Ge substituting for Al, Ga or In at the In0.5Al0.5As/In0.5Ga0.5As(001) interface, 2D concentration of 1.44×10¹⁴ atoms per cm² | r2SCAN | solute energy relative to the main interface site (substituted for In, second atomic layer on the In0.5Ga0.5As side) 0.02 eV | dopant energy on the Al sublattice deep inside In0.5Al0.5As, relative to the primary interface site 0.15 eV | dopant energy on the In sublattice deep inside In0.5Al0.5As, relative to the primary interface site 0.09 eV